{"compound": "Rb2FeO4", "space_group": "Cmcm, #63", "system": "non-spin-polarized", "method": "AM05", "energy relative to the ferromagnetic start [meV per Fe atom]": 487.2}
{"compound": "CuVF6", "space_group": "R-3, #148", "method": "HSE06", "calculated band gap [eV]": 1.01}
{"compound": "CoNiV4Se8", "space_group": "P-1, #2", "method": "MS-B86bl", "calculated band gap [eV]": 0.00}
{"compound": "ScPo", "space_group": "P6_3/mmc, #194", "method": "r2SCAN", "lattice constant a [Å]": 4.086, "lattice constant c [Å]": 7.771, "density [g/cm³]": 7.505, "mean distance to the nearest neighbour [Å]": 3.056, "experiment": "a = 4.206, c = 6.92 Å (anti-NiAs type, 298 K)"}